Computed values

## CsLiReBr6 in P-31c
r2SCAN+rVV10 shifted to the HSE06 gap results
energy at which direct absorption first reaches 10 per micrometre: 3.74 eV